With PBEsol on HSE06 geometries, we obtain for the O(C)–B(C) complex in 4H-silicon carbide (4H polytype, charge 0, spin 1/2, on the hexagonal site of C and the quasi-cubic site of C, about Cs symmetry, nucleus: Si with 4 C at 1.88 to 1.89 Å, 2.91 Å from the atom with the most spin) (remark: the isotropic part lacks core polarization) an isotropic ²⁹Si hyperfine coupling a of -16.4 MHz and an axial ²⁹Si hyperfine coupling b (A∥ = a + 2b) of -1.80 MHz.
Calculations on an N atom (in C8H23N4Zr; bonded to 2 C and Zr, and to W of the surface; one of 2 alike) of reacted Zr(NMe2)4 (split into C8H23N4Zr (on W) and H (on W)) on clean W(110) (adsorbed at an areal density of 0.88/nm²) with RPBE ΔSCF on r²SCAN+rVV10 geometries (remark: its lab check passed, but had no case like this; other products may be lower) yield a core-level N 1s binding energy (from the Fermi level, calibrated to one measured line) of 398.67 eV.